Calculated properties

W₃MoCu₂Al₁₀ [P4/mmm] by TM (remark: doubtful: it includes the strain energy of another functional's geometry) -> enthalpy of formation -0.18 eV atom⁻¹
Ti₄Co [Ibam] by MACE-MPA-0 (machine-learned potential) -> minimum optical phonon frequency ω_min at the Γ point (imaginary modes negative) 35.94 cm⁻¹
BaAuF₅ [P1̄] by HSE06 -> calculated min. direct gap 3.545 eV
In₂Ga₅P₇ [R3m], +3% uniaxial strain parallel to [0001] by r2SCAN -> hole effective mass mh* harmonically averaged over directions 0.307 m0, E_strain 9.083 meV atom⁻¹, σ_uniaxial (tensile > 0) 4.537 GPa
Nb₃CrAl₂C₂ [P3m1] by rSCAN -> calculated band-gap energy 0.00 eV
alpha-cristobalite GeO2 [P41212] by DD-PBE0 -> calculated band-gap energy 7.50 eV [measured: GeO2 (rutile, P42/mnm): band gap = 4.68 eV]
PbGe₂Si₅ [Pmm2], [001] axis strained by +2.4%, remaining dimensions unchanged by r2SCAN (remark: doubtful: the k-mesh, or the interpolation on it, may be too coarse) -> d_min(Pb–first shell) 2.629 Å
LaRhSi2 [Cmcm] by LDA -> DOS within ~0.2 eV of EF 0.560 states/eV per atom
ramsdellite TiO2 [Pnma], -1% biaxial strain in the (100) plane by GW (G₀W₀@r2SCAN) -> calculated band-gap energy 4.18 eV [measured: unstrained TiO2 (phase not stated): band gap = 3.2 eV]
CePtIn₂ [Cmcm] by r2SCAN (remark: doubtful: the cell isn't fully relaxed) -> net spin moment 0.31 μ_B/atom
NbWAl10 [P312] by HSE06 -> bulk elastic modulus 126 GPa
NaBiHf₂O₆ [C2/m] by MACE-MPA-0 (machine-learned potential) -> enthalpy of formation -2.72 eV atom⁻¹